Computed values

Crystal	Symmetry	lab value	Theory	Remark	E_form [eV per atom]
B2 VRu	-	-	rSCAN	-	-0.3
Mn3FeRu2Ni3Ga3	Imm2	-	DFT-r2SCAN	-	-0.3
RuIr3Ga4	Im-3m	-	DFT-PBEsol	-	-0.4
Cu7AgS4	Cm	-	r²SCAN+D3(BJ)	-	-0.1
Mn2NiPt9	P-3m1	-	DFT-HSE06	doubtful	-0.5
Ga6P5Sb	P3m1	-	DFT-r2SCAN	-	-0.4
La5YMo2O12	P1	-	WC	not the ground state; doubtful: it includes the strain energy of another functional's geometry	-3.1
Ta2NbVS8	Pmm2	-	r²SCAN+D3(BJ)	-	-1.2
ordered Cs2S0.5Se0.5	P4/mmm	-	DFT-r2SCAN	-	-1.3
ordered In1.5Ga0.5BP3	P3m1	-	WC	doubtful: it includes the strain energy of another functional's geometry	0.0
HfTh2O3I6	Cm	-	rVV10	-	-2.4
karrooite (MgTi2O5)	Cmcm	formation enthalpy = -2508.1 kJ/mol (298 K)	DFT (LDA)	doubtful: it includes the strain energy of another functional's geometry	-3.4
CuSiAsS	R3m	-	DFT (LDA)	-	-0.3
SrPt2Al	R-3m	-	r²SCAN+SOC	-	-0.9
CrAg3Te4	P-43m	-	DFT-PBEsol	-	0.1
ordered SrS0.8Se0.2	C2/m	-	SevenNet-0 (machine-learned potential)	-	-2.1
Sn2Sc2S5	P-3m1	-	DFT-r2SCAN	doubtful: it includes the strain energy of another functional's geometry	-1.3
TiNbRh2Pt2Zn2	C222	-	DFT-r2SCAN	-	-0.8
Nb3AsP2	P-6m2	-	PET-OMat-S (machine-learned potential)	-	-0.9
Mg3Ni4Pd2Sb3	Imm2	-	MACE-MPA-0 (machine-learned potential)	-	-0.3
CsNa2SbS4	I-42m	-	PET-OMat-S (machine-learned potential)	-	-0.8
MnCoF6	R-3	-	DFT-HSE06	not the ground state	-2.5
SrPtGa2Si	I4mm	-	DFT-HSE06	doubtful: it includes the strain energy of another functional's geometry	-0.7
BAl3P3As	P3m1	-	DFT-r2SCAN	-	-0.4